crystal & symmetry & system & method & remark & result \\
\hline
intermetallic NiAl$_{6}$ & #166 & ε$_{biax}$ = -3.6% in the (0001) plane & SevenNet-l3i5 (machine-learned potential) & - & energy relative to the unstrained cell 19.71 meV/atom; mean in-plane stress, positive in tension -6.747 GPa \\
GeSc$_{2}$Se$_{2}$Te$_{2}$ & #119 & ε$_{biax}$ = -1% in the (001) plane & PET-OMat-S (machine-learned potential) & - & energy relative to the unstrained cell 2.349 meV/atom; mean in-plane stress, positive in tension -1.463 GPa \\
TiSiO4 & C2 & +1.5% biaxial strain in the (100) plane & MACE-MPA-0 (machine-learned potential) & - & energy relative to the unstrained cell 3.297 meV/atom; mean in-plane stress, positive in tension -0.371 GPa \\
niobium sulfide NbS$_{2}$ & - & isolated sheet, in-plane uniaxial ε = +3%, ⊥ shortest lattice translation & PET-OMAD-S (machine-learned potential) & - & energy relative to the unstrained cell 6.330 meV/atom; uniaxial stress, positive in tension 2.017 N/m \\
intermetallic MnFeNi$_{2}$ & #119 & +0.75% strain applied along the [100] axis & MEAM (force field) & not the ground state & energy relative to the unstrained cell 0.211 meV/atom; uniaxial stress, positive in tension 0.775 GPa \\
zirconium niobium fluoride ZrNbF$_{6}$ & #225 & (111) plane strained biaxially by +1%, remaining dimensions unchanged & SevenNet-l3i5 (machine-learned potential) & - & energy relative to the unstrained cell 2.088 meV/atom; mean in-plane stress, positive in tension 1.748 GPa \\
copper indium gallium oxide Cu$_{4}$InGa$_{3}$O$_{8}$ & #164 & ε$_{biax}$ = +2% in the (10$\bar{1}$0) plane & PBEsol & - & energy relative to the unstrained cell 9.308 meV/atom; mean in-plane stress, positive in tension 6.500 GPa \\
chalcopyrite CdGeAs2 & I-42d & +1.5% biaxial strain in the (001) plane & r²SCAN & - & energy relative to the unstrained cell 2.645 meV/atom; mean in-plane stress, positive in tension 1.119 GPa \\
aluminum nitride AlN & - & -0.75% strain applied along the [11$\bar{2}$0] axis & PBE & - & energy relative to the unstrained cell 0.624 meV/atom; uniaxial stress, positive in tension -2.437 GPa \\
Si$_{3}$Ge$_{2}$Sn & #156 & (0001) plane strained biaxially by +1%, remaining dimensions unchanged & GFN1-xTB (tight binding) & - & energy relative to the unstrained cell 2.396 meV/atom; mean in-plane stress, positive in tension 1.544 GPa \\
In$_{5}$P$_{4}$As & #160 & ε$_{biax}$ = +1.5% in the (0001) plane & MACE-MPA-0 (machine-learned potential) & - & energy relative to the unstrained cell 4.731 meV/atom; mean in-plane stress, positive in tension 1.819 GPa \\
titanium oxide TiO$_{2}$ & #152 & +1.5% [0001] uniaxial strain, lateral dimensions fixed & PBE & - & energy relative to the unstrained cell 1.298 meV/atom; uniaxial stress, positive in tension 1.545 GPa \\
WMoS$_{3}$Se & #156 & ε$_{biax}$ = -1.5% in the (0001) plane & GFN1-xTB (tight binding) & doubtful: it relaxed to a cell whose proportions differ from the given one's by over 8% & energy relative to the unstrained cell 5.201 meV/atom; mean in-plane stress, positive in tension -3.217 GPa \\
barium strontium titanium oxide BaSrTi$_{2}$O$_{6}$ & #225 & +1.5% strain applied along the [111] axis & PBEsol & - & energy relative to the unstrained cell 2.444 meV/atom; uniaxial stress, positive in tension 4.344 GPa \\
anatase-type ZrO$_{2}$ & - & +0.5% strain applied along the [001] axis & rigid-ion Morse (force field) & - & energy relative to the unstrained cell 0.200 meV/atom; uniaxial stress, positive in tension 0.902 GPa \\
Hf$_{3}$ZrC$_{2}$N$_{2}$ & #6 & +0.5% strain applied along the [001] axis & MACE-MPA-0 (machine-learned potential) & - & energy relative to the unstrained cell 0.412 meV/atom; uniaxial stress, positive in tension 2.175 GPa \\